We ran r²SCAN+rVV10 on ScPdGe (P-62m) and found that its ρ is 7.33 g/cc, its E<sub>compound</sub> − E<sub>competing</sub> phases is -61 meV atom⁻¹, its E<sub>coh</sub> is 5.23 eV/atom and its DOS at E<sub>F</sub> is 0.58 per eV per atom. We ran r2SCAN meta-GGA on YZrPt<sub>6</sub> (No. 225) and found that its E<sub>f</sub> is -1.10 eV/atom.